Simulation summary

| Crystal | Symmetry | Case | Functional | Remark | Electron effective mass m* [m0] |
|---|---|---|---|---|---|
| CdAt₂ | R3̄m | sheet, 4-layer slab | rVV10 | - | 0.12 |
| AsSeCl | C2/m | sheet, 2 layers | HSE06+D3 | - | 0.46 |
| BaSr₃S₂H₄ | Cm | - | DFT (PBEsol) | doubtful | 0.61 |
| RbLiCdTe₂ | I4̄m2 | - | DFT-LDA | - | 0.15 |
| RbNaTlBi | R3m | - | TM | - | 0.30 |
| Rb2MgCl2Br2 | I4/mmm | - | vdW-DF-cx | - | 0.37 |
| Ba2AuO2I | R-3m | - | DFT (PBEsol) | - | 0.59 |
| Pb2Cd2S3Te | Cm | - | r2SCAN+SOC | - | 0.28 |
| SrAs2S6 | P-31m | - | TM | - | 0.46 |
| Zr₂Pt₃Se₁₀ | C2/m | - | r2SCAN+D3(BJ) | doubtful | 0.69 |
| Zr₂MoW₃O₁₆ | P1 | - | DFT (r2SCAN) | doubtful | 3.18 |
| P₂S₃ | Pmn2₁ | sheet, 2-layer slab | rVV10 | - | 1.44 |
| GaAl₃P₂As₂ | Amm2 | - | DFT (r2SCAN) | - | 0.33 |
| Li₃PS₂O₂ | Fmm2 | - | PBEsol+D3(BJ) | - | 0.65 |
| BaSr₂CaS₄ | Cmmm | - | DFT (PBEsol) | doubtful | 0.41 |
| SrHN | Cmcm | - | optB88-vdW | - | 0.31 |
| Sr2MgSb2 | Cmc21 | - | hybrid DFT (HSE06) | - | 0.29 |
| CsPbInBrCl₅ | P1 | - | DFT (PBEsol) | - | 1.10 |
| YScInN₃ | P4/nmm | - | DFT (PBEsol) | - | 0.34 |
| InGa₂Al₃P₆ | R3 | - | mBJ | - | 0.35 |
| Ge₃SSeTe | Cm | - | rev-vdW-DF2 | - | 0.16 |
| WMoS₂Se₂ | Pmc2₁ | - | DFT-LDA | - | 0.62 |
| LiAgMoO4 | I-4 | - | r2SCAN+rVV10 | - | 0.90 |
| Cu2HgSiS3Se | Cm | - | hybrid DFT (HSE06) | - | 0.19 |
| Ru2AlGa3 | C2 | - | DFT (r2SCAN) | doubtful: the gap is so narrow that the bands may be inverted | 1.95 |
| Si₂Sb₂Te₃S₃ | P1 | - | rev-vdW-DF2 | - | 0.19 |
| Ba₂CrO₃F | P4/nmm | - | DFT (r2SCAN) | - | 0.66 |
| HfSnPtS₆ | P312 | - | rVV10 | - | 0.71 |
| MgPb₇Se₇S | Cm | - | DFT (r2SCAN) | - | 0.20 |
| Ga₂Al₂Te₅Se | P1 | - | DFT (PBEsol) | - | 0.22 |
| Fr₂HCl | R3̄m | - | hybrid DFT (HSE06) | - | 0.45 |
| YCuMoWO₈ | P1 | - | mBJ | - | 2.30 |